- an extra O atom in amorphous Ta50Si20N30, in one cell, at the highest saddle of the easiest endless path, with nearby atoms Ta 2.02, Ta 2.17, Ta 2.27 Å away, without zero-point energy: PBEsol on rescaled r2SCAN geometries (remark: not checked against measurements; for H in metallic glasses such barriers are mostly above the measured ones; a learned potential made the glass) overall activation barrier per atom for permeation from triplet O2 in the gas phase -1.30 eV
- added hydrogen atom in amorphous Ta36Si14N50, in one cell, at the highest saddle of the easiest endless path, with nearby atoms N 1.24, N 1.44, Ta 2.02 Å away, without zero-point energy: r2SCAN (remark: not checked against measurements; for H in metallic glasses such barriers are mostly above the measured ones; a learned potential made the glass) permeation activation energy EP per atom with respect to H2 gas 1.03 eV, diffusion activation energy ED 1.62 eV
- an extra H atom in amorphous Ni50Zr50, in one cell, at the highest saddle of the easiest endless path, with nearby atoms Zr 1.93, Zr 1.96, Zr 1.97 Å away, without zero-point energy: r2SCAN (remark: this method missed its lab check on diffusion barriers; for H in metallic glasses such barriers are mostly above the measured ones; a learned potential made the glass) permeation activation energy EP per atom with respect to H2 gas -0.13 eV, diffusion activation energy ED 0.79 eV
- added oxygen atom in amorphous Ta4N5, in one simulation cell, at the highest saddle point of the most favorable long-range diffusion path, 1.96, 1.96 and 2.07 Å from neighboring Ta atoms, excluding zero-point energy: r2SCAN (remark: not checked against measurements; for H in metallic glasses such barriers are mostly above the measured ones; a learned potential made the glass) overall activation barrier per atom for permeation from triplet O2 in the gas phase -0.99 eV, diffusion activation energy ED 3.09 eV
- added oxygen atom in amorphous Ir45Ta55, in one cell, at the highest saddle of the easiest endless path, with nearby atoms Ta 1.96, Ta 2.00, Ta 2.01, Ir 2.19 Å away, without zero-point energy: RPBE on rescaled r2SCAN geometries (remark: not checked against measurements; for H in metallic glasses such barriers are mostly above the measured ones; a learned potential made the glass) overall activation barrier per atom for permeation from triplet O2 in the gas phase -1.04 eV, diffusion activation energy ED 2.23 eV
- added fluorine atom in amorphous MoN, mean of the supercells, without zero-point correction: r2SCAN (remark: not checked against measurements; for H in metallic glasses such barriers are mostly above the measured ones; a learned potential made the glass) permeation activation energy EP per atom with respect to F2 gas -0.71 eV
- added carbon atom in amorphous WSi2, in one cell, at the highest saddle of the easiest endless path, with nearby atoms W 1.95, W 1.97, W 2.24, W 2.38 Å away, without zero-point energy: PBEsol on rescaled r2SCAN geometries (remark: not checked against measurements; for H in metallic glasses such barriers are mostly above the measured ones; a learned potential made the glass) activation energy of permeation (per atom, from diamond) 2.37 eV, diffusion activation energy ED 1.66 eV